Computed values

r2SCAN shifted to the HSE06 gap predicts that ordered Sr0.5Ca0.5FeAsF [#99] has a long-wavelength index of refraction of 3.05, a high-frequency dielectric constant of 9.28, a refractive index n (λ = 589 nm) of 4.04, a long-wavelength birefringence of 0.863, a Δn(589 nm) of 1.924 and a lowest photon energy with direct absorption coefficient α_dir ≥ 1 μm⁻¹ of 1.18 eV.
r2SCAN+rVV10 shifted to the HSE06 gap gives C12H16CoN2O6 [#15] a long-wavelength index of refraction of 1.65, a high-frequency dielectric constant of 2.71, a refractive index n (λ = 589 nm) of 1.67, a long-wavelength birefringence of 0.186, a Δn(589 nm) of 0.203 and an Abbe coefficient of 41.
r2SCAN+U shifted to the HSE06 gap predicts that Ca4Mn4O11 [P21] has a long-wavelength index of refraction of 2.38, a high-frequency dielectric constant of 5.66, a refractive index n (λ = 589 nm) of 2.60, a long-wavelength birefringence of 0.049, a Δn(589 nm) of 0.114 and a lowest photon energy with direct absorption coefficient α_dir ≥ 1 μm⁻¹ of 2.58 eV.
r2SCAN+rVV10 shifted to the HSE06 gap predicts that ZrS2 [#186] has a long-wavelength index of refraction of 2.81, a high-frequency dielectric constant of 7.89, a refractive index n (λ = 589 nm) of 3.22, a long-wavelength birefringence of 0.420, a Δn(589 nm) of 0.641 and a lowest photon energy with direct absorption coefficient α_dir ≥ 1 μm⁻¹ of 2.54 eV. In experiments on ZrS2 (CdI2 type, P-3m1), the electronic permittivity is 9.23 (in the basal plane, 298 K, infrared reflectance). In experiments on ZrS2 (P-3m1), the refractive index is 1.74 (along c).
r2SCAN+rVV10 shifted to the HSE06 gap predicts that Cs3Tb2Br9 [R-3c] has a long-wavelength index of refraction of 1.81, a high-frequency dielectric constant of 3.28, a refractive index n (λ = 589 nm) of 1.85, a long-wavelength birefringence of 0.022, a Δn(589 nm) of 0.025 and an Abbe coefficient of 31.
r2SCAN+rVV10 shifted to the HSE06 gap predicts that CaCl2·H2O [Pnma] has a long-wavelength index of refraction of 1.71, a high-frequency dielectric constant of 2.93, a refractive index n (λ = 589 nm) of 1.73, a long-wavelength birefringence of 0.025, a Δn(589 nm) of 0.025 and an Abbe coefficient of 50.
r2SCAN shifted to the HSE06 gap predicts that Sr3Al4O9 [#2] has a long-wavelength index of refraction of 1.65, a high-frequency dielectric constant of 2.72, a refractive index n (λ = 589 nm) of 1.67, a long-wavelength birefringence of 0.011, a Δn(589 nm) of 0.012 and an Abbe coefficient of 56.
r2SCAN shifted to the HSE06 gap+SOC gives C6H18I6N2Pb [#14] a long-wavelength index of refraction of 2.04, a high-frequency dielectric constant of 4.15, a refractive index n (λ = 589 nm) of 2.24, a long-wavelength birefringence of 0.122, a Δn(589 nm) of 0.121 and a lowest photon energy with direct absorption coefficient α_dir ≥ 1 μm⁻¹ of 2.04 eV.